* beta-Si3N4, missing N atom paired with an interstitial H atom, charge -1, spin 1/2, on the N site with 3 Si at a mean 1.74 Å, about C1 symmetry, nucleus: Si with 1 H at 1.58 Å and 3 N at 1.74 to 1.77 Å, with the most spin: r2SCAN on HSE06 geometries (remark: this charge is never the stable one) spin-up minus spin-down electron count in the atom's Voronoi cell 0.297 electrons
* diamond cubic Si (space group Fd-3m), interstitial vanadium (V, which isn't a vacancy), charge 0, spin 5/2, about Td symmetry, nucleus: Si with 4 Si at 2.35 to 2.36 Å, 8.18 Å from the atom with the most spin, mean of 12 alike: DFT-HSE06 (remark: the ground state is unsure) spin-up minus spin-down electron count in the atom's Voronoi cell 0.006 electrons, atomic s spin population ρ_s (PAW sphere) 0.001 electrons, l = 1 component of the spin population in the atom's PAW sphere 0.001 electrons
* m-HfO2, missing O atom paired with a missing O atom, charge -1, spin 1/2, on the O site with 4 Hf at a mean 2.20 Å and the O site with 4 Hf at a mean 2.20 Å, about Ci symmetry, nucleus: Hf with 6 O at 2.04 to 2.26 Å, 3.32 Å from the atom with the most spin, mean of 2 alike: DFT-HSE06 spin-up minus spin-down electron count in the atom's Voronoi cell 0.061 electrons, l = 1 component of the spin population in the atom's PAW sphere 0.001 electrons, d-projected spin magnetization within the atom's PAW sphere 0.043 electrons
* α-quartz SiO2, Si-site C paired with a missing O atom, charge +1, spin 1/2, about C1 symmetry, nucleus: Si with 3 O at 1.62 Å, with the most spin: PBEsol on HSE06 geometries (remark: this charge is never the stable one) spin-up minus spin-down electron count in the atom's Voronoi cell 0.670 electrons
* 4H-SiC, interstitial F atom paired with an interstitial O atom, 4H polytype, charge 0, spin 1/2, about Cs symmetry, nucleus: F with 2 Si at 1.80 to 2.06 Å, part of the defect, 2.09 Å from the atom with the most spin: DFT-HSE06 (remark: this charge is never the stable one) spin-up minus spin-down electron count in the atom's Voronoi cell 0.039 electrons, atomic s spin population ρ_s (PAW sphere) 0.002 electrons, l = 1 component of the spin population in the atom's PAW sphere 0.027 electrons
* sinoite (Si2N2O), Si-site Cu, charge -2, spin 1/2, about C1 symmetry, nucleus: Si with 1 O at 1.57 Å and 3 N at 1.74 to 1.75 Å, 3.02 Å from the atom with the most spin: r2SCAN on HSE06 geometries spin-up minus spin-down electron count in the atom's Voronoi cell 0.004 electrons